[rev-vdW-DF2] α-cristobalite SiO2(101) with 4.9 single silanols per nm², band of the O-H stretch of weakly hydrogen-bonded OH bonded to Si (3 modes per cell) at the reacting site after the step O-H* + SiMe3Cl → O-SiMe2Cl* + CH4, 1.6 nm² cell (remark: not checked against measurements; the product may have lower forms): integrated IR absorption intensity per cell, polarised along the surface normal = 210 km/mol
[PBEsol] Si(100)-(2×1), with one H on each dimer atom, band of the bend of SiH bonded to three Si (6 modes per cell) at the reacting site before the step Si-H* + Si(nPr)Cl3 → Si-Si(nPr)Cl2* + HCl, 1.2 nm² cell (remark: not checked against measurements; rough, from few k-points): in-plane infrared intensity Ix + Iy per cell = 1700 km/mol
[PBEsol] bare AlN(10-10), band of the rock of CH3 bonded to N (the 3rd highest in wavenumber of 4 such; one mode per cell) at the reacting site after the step SiMe3(NMe2) → SiMe3* + NMe2*, 0.9 nm² cell (remark: not checked against measurements; the product may have lower forms): integrated IR absorption intensity per cell, polarised along the surface normal = 0.0 km/mol
[PBEsol] β-Si₃N₄(0001) covered with NH₂ (6.0 nm⁻²) and NH (6.0 nm⁻²), band of the free N-H stretch of hydrogen-bonded NH2 bonded to Hf and Si (one mode per cell) at the reacting site after the step N-H* + Hf(OMe)4 → N-Hf(OMe)3* + MeOH, 1.5 nm² per periodic cell (remark: not checked against measurements; the product may have lower forms): integrated IR absorption intensity per cell, polarised along the surface normal = 0.1 km/mol